GGA-PBE gives α-Mg3Bi2 (P-3m1) a density ρ of 5.694 g cm⁻³, an average nearest-neighbour interatomic distance of 2.993 angstrom, an a-axis length of 4.713 angstrom, a c of 7.441 angstrom and an avg. 1NN shell distance (Mg site) of 3.058 angstrom. As measured, it has a density of 5.94 g/cm³ (hexagonal) and a = 4.675, c = 7.39 Å (hexagonal). PBE+D3(BJ) predicts that CuSnO2 (No. 99) has a density ρ of 5.895 g cm⁻³, an average nearest-neighbour interatomic distance of 2.034 angstrom, an a-axis length of 3.858 angstrom, a c of 4.056 angstrom and an average distance from the Cu site to its 4 nearest neighbors of 1.959 angstrom. GGA-PBEsol predicts that TaAl2 (No. 65) has a density ρ of 8.191 g cm⁻³, an average nearest-neighbour interatomic distance of 2.724 angstrom, an a-axis length of 3.911 angstrom, a b-axis length of 12.26 angstrom, a c of 3.974 angstrom and an average distance from the Al site to its 12 nearest neighbors of 2.821 angstrom. GGA-PBE gives RhRu2Ni (No. 156) a density ρ of 11.39 g cm⁻³, an average nearest-neighbour interatomic distance of 2.588 angstrom, an a-axis length of 2.702 angstrom, a c of 8.388 angstrom and an average distance from the Ru site to its 12 nearest neighbors of 2.656 angstrom. r²SCAN predicts that HfTaNb2N4 (No. 156) has a density ρ of 11.29 g cm⁻³, an average nearest-neighbour interatomic distance of 2.230 angstrom, an a-axis length of 2.975 angstrom, a c of 11.53 angstrom and an average distance from the Hf site to its 6 nearest neighbors of 2.277 angstrom. GGA-PBE gives FeSb3 (Im-3) a density ρ of 7.224 g cm⁻³, an average nearest-neighbour interatomic distance of 2.553 angstrom, an a-axis length of 9.183 angstrom and an average distance from the Fe site to its 6 nearest neighbors of 2.553 angstrom. Measurements on it find a = 9.212 Å (skutterudite). GGA-PBEsol gives Pb4Ge5C (R3m) a density ρ of 7.243 g cm⁻³, an average nearest-neighbour interatomic distance of 2.464 angstrom, an a-axis length of 4.238 angstrom, a c of 53.24 angstrom and an average distance from the Pb site to its 4 nearest neighbors of 2.735 angstrom. GGA-PBE predicts that CdAs (Fm-3m) has a density ρ of 6.866 g cm⁻³, an average nearest-neighbour interatomic distance of 2.830 angstrom, an a-axis length of 5.659 angstrom and a min. NN distance for Cd of 2.830 angstrom. As measured, CdAs (orthorhombic, Pbca) has a density of 6.63 g/cm³. PBE+D3(BJ) gives MnPbF6 (No. 123) a density ρ of 4.157 g cm⁻³, an average nearest-neighbour interatomic distance of 2.017 angstrom, an a-axis length of 4.250 angstrom, a c of 8.319 angstrom and an average distance from the Mn site to its 6 nearest neighbors of 2.029 angstrom. GGA-PBEsol predicts that Ta2Zr3CN4 (Amm2) has a density ρ of 10.04 g cm⁻³, an average nearest-neighbour interatomic distance of 2.245 angstrom, an a-axis length of 2.879 angstrom, a b-axis length of 3.046 angstrom, a c of 26.53 angstrom and an average distance from the Zr site to its 6 nearest neighbors of 2.304 angstrom. PBE+D3(BJ) gives HgSnS3 (No. 148) a density ρ of 6.095 g cm⁻³, an average nearest-neighbour interatomic distance of 2.504 angstrom, an a-axis length of 6.575 angstrom, a c of 18.14 angstrom and an average distance from the Hg site to its 3 nearest neighbors of 2.487 angstrom. rev-vdW-DF2 predicts that PbBeSSe (No. 187) has a density ρ of 5.519 g cm⁻³, an average nearest-neighbour interatomic distance of 2.349 angstrom, an a-axis length of 3.742 angstrom, a c of 16.24 angstrom and an average distance from the Be site to its 4 nearest neighbors of 2.233 angstrom. GGA-PBEsol predicts that LiGeNO (Pca21) has a density ρ of 4.174 g cm⁻³, an average nearest-neighbour interatomic distance of 1.812 angstrom, an a-axis length of 5.405 angstrom, a b-axis length of 6.466 angstrom, a c of 4.989 angstrom and an average distance from the Ge site to its 4 nearest neighbors of 1.836 angstrom. GGA-PBE predicts that CsNdTi2O6 (P4/mmm) has a density ρ of 6.147 g cm⁻³, an average nearest-neighbour interatomic distance of 2.138 angstrom, an a-axis length of 4.007 angstrom, a c of 7.890 angstrom and an average distance from the Nd site to its 12 nearest neighbors of 2.696 angstrom. GGA-PBEsol gives CrFeBi2 (No. 164) a density ρ of 10.78 g cm⁻³, an average nearest-neighbour interatomic distance of 2.721 angstrom, an a-axis length of 4.131 angstrom, a c of 5.482 angstrom and an average distance from the Bi site to its 6 nearest neighbors of 2.751 angstrom. GGA-PBEsol gives ZnGeN2 (P3m1) a density ρ of 5.968 g cm⁻³, an average nearest-neighbour interatomic distance of 1.881 angstrom, an a-axis length of 3.175 angstrom and a c of 5.291 angstrom.